Calculated properties

a Si dangling bond (backed by three Si) near the interface of HfO2 on Si(001), 0.6 Å into the Si from interface 1, the upper (001) face of Si against HfO2, total charge +1, reaction: among the atoms of Si-H + H on an anion, a step that breaks Si-H and O-H and forms Si-H and O-H by r²SCAN (remark: one path at one site in one model; the end is hardly a minimum; the end differs between HSE06 and r2SCAN; the same calculation in HSE06 missed its lab check) -> FS energy vs. bare neutral DB, H$_{2}$(g) and a hole at the Si VB edge 0.30 eV
near-interface Si dangling bond backed by three Si, Al$_{2}$O$_{3}$ on Si(001), 0.9 Å into the Si from interface 1, the upper (001) face of Si against Al2O3, total charge +1, reaction: Si-H + H on an anion → bare Si + H2 by HSE06 (remark: one path at one site in one model; the end was held apart, and is no minimum; this method missed its lab check) -> FS energy vs. bare neutral DB, H$_{2}$(g) and a hole at the Si VB edge 0.29 eV